## Ga$_{2}$CS in No. 122
evGW0 results
calculated bandgap: 2.8 eV

## CsPN$_{2}$ in No. 15
HSE06 results
calculated min. direct gap: 4.71 eV

## pyrochlore Nd$_{2}$Zr$_{2}$O$_{7}$
r²SCAN results
remark: 4f moments left out
total magnetic moment per atom: 0.0 Bohr magnetons per atom

## Mg$_{2}$CdTe$_{3}$ in No. 9
AMSET without the carriers' screening of phonons (r²SCAN's bands fitted to HSE06's, with spin-orbit coupling) results
hole mobility at 600 K (AMSET): 11 cm2/V·s
maximum p-type power factor at 600 K from AMSET: 8.8 μW/(cm K²)
Seebeck coefficient calculated with AMSET at 600 K and a hole concentration of 10¹⁹ cm⁻³: 421 μV/K
peak p-type ZT at 600 K with an assumed lattice thermal conductivity: 0.40
hole mobility μ$_{h}$ at 600 K along the second-highest-mobility axis (AMSET): 11 cm2/V·s
hole POP scattering rate at 600 K (undoped crystal): 172.6 per ps

## SrIr$_{2}$O$_{6}$ in No. 162
r²SCAN results
mass density: 7.46 g/cc
energy relative to the most stable decomposition products: 13 meV atom⁻¹
atomization energy per atom: 5.08 eV/atom

## Sr2TeBr2 in R-3m
r²SCAN+rVV10 results
incompressibility: 19 GPa

## TiPt$_{4}$Zn$_{3}$(100) surface in No. 51
r²SCAN results
surface energy σ: 1.4 J/m²

## Sc$_{11}$Mg$_{9}$Rh$_{4}$ in No. 65
r²SCAN results
remark: the magnetic order is undecided
total magnetic moment per atom: 0.0 Bohr magnetons per atom

## ordered Mg$_{0.5}$Hg$_{0.5}$SnP$_{2}$(211) surface in No. 82
r²SCAN+rVV10 results
surface energy σ: 0.8 J/m²

## La$_{3}$PtSi$_{2}$ in No. 62
PBEsol results
enthalpy of formation: -0.9 eV/atom

## Sr$_{2}$Au$_{3}$Bi in No. 69
r²SCAN results
average volume per atom: 28 Å³ per atom

## Pd$_{4}$Ge in No. 114
r²SCAN results
enthalpy of formation: -0.3 eV/atom